DFT results

Formula & Space group & System & Functional & Lowest zone-centre optic mode frequency (negative when imaginary) [cm^-1] \\
\hline
tetragonal PdPtNi2GeSi & No. 99 & - & HSE06 & 98.21 \\
monoclinic CsVS2 & No. 15 & - & SevenNet-l3i5 (machine-learned potential) & 32.95 \\
Cu2HgSiSe4 & I-42m & -4.5% biaxial strain in the (001) plane & r²SCAN & 34.96 \\
orthorhombic ordered Ga0.25Al0.75Sb0.75As0.25 & No. 25 & under biaxial strain of +1.5% in the (100) plane, other dimensions fixed & HSE06 & 66.80 \\